| Compound | Space group | Case | Functional | Result |
|---|---|---|---|---|
| orthorhombic GaCr$_{3}$C | Cmcm | N$_{i}^{0}$ defect, 30-atom cell | optPBE-vdW | density of states within about 0.4 eV of the Fermi level 0.987 states/eV per atom; spin polarisation near the Fermi level 0.25 %; net spin moment of the cell 0.389 μB; largest spin moment on one atom 0.123 μB |
| tetragonal Ga$_{4}$Rh$_{2}$Mn | P4/mmm | Va$_{Ga}^{0}$ defect, 28-atom cell | PBEsol | density of states within about 0.4 eV of the Fermi level 0.470 states/eV per atom; spin polarisation near the Fermi level -1.50 %; net spin moment of the cell 0.655 μB; largest spin moment on one atom 2.636 μB |
| tetragonal BiSn$_{3}$Pd$_{4}$Ba$_{2}$ | P$\bar{4}$m2 | Cd$_{Sn}$ defect (4-fold site), 1 in 9 | rev-vdW-DF2 | density of states within about 0.4 eV of the Fermi level 0.525 states/eV per atom |
| Ba2PdCu3Sb4 | C222 | Ge substituting for Sb (site 2 of 3), 1 in 12 | r2SCAN | density of states within about 0.4 eV of the Fermi level 0.379 states/eV per atom |
| triclinic ordered Sr$_{3}$Ga$_{4.5}$Al$_{6.5}$Zn | P1 | close pair | HISS | density of states within about 0.4 eV of the Fermi level 0.190 states/eV per atom |
| Pd8Au2Te | C2/m | - | BLYP | density of states within about 0.4 eV of the Fermi level 0.848 states/eV per atom |
| hexagonal MoNbSi | P$\bar{6}$2m | - | r2SCAN | density of states within about 0.4 eV of the Fermi level 0.395 states/eV per atom |
| β-AlNi | - | W$_{Ni}$ defect, 1 in 16 | vdW-DF-cx | density of states within about 0.4 eV of the Fermi level 0.481 states/eV per atom |